Q: What does r2SCAN+rVV10 give for Y3Bi5Se12 in Cm, No. 8?
A: The computed band gap is 1.3 eV.

Task: estimate the HSE06 result for LiAuO2 in I4_122, No. 98.
Answer: computed band gap 3.2 eV

Task: estimate the HSE06 result for Hg3Te2At2 in R-3m, No. 166.
Answer: computed band gap 2.0 eV

Q: What does r2SCAN give for antimony(III) oxyfluoride in Aem2, No. 39?
A: The computed band gap is 3.7 eV.

Task: estimate the HSE06 result for CdGa2Te2Se2 in C2, No. 5.
Answer: computed band gap 1.9 eV

Q: What does r2SCAN give for Zr2Cu5 in R-3m, No. 166?
A: The computed band gap is 0.0 eV.

Task: estimate the r2SCAN0 result for Ga2(SO4)F4 in I222, No. 23.
Answer: computed band gap 7.3 eV

Task: estimate the r2SCAN result for Ti8Pt3B6 in Cmmm.
Answer: computed band gap 0.0 eV

Task: estimate the r2SCAN result for Sr2NiSi in P6_3/mmc, No. 194.
Answer: computed band gap 0.0 eV

Q: What does r2SCAN give for Lu2Ni3Si in P6_3/mmc, No. 194?
A: The computed band gap is 0.0 eV.

Q: What does r2SCANh give for Ba2SiSe4 in P2_1/m, No. 11?
A: The computed band gap is 3.4 eV.

Task: estimate the HSE06 result for LiMn4GaAs4 in I-42m, No. 121.
Answer: computed band gap 1.3 eV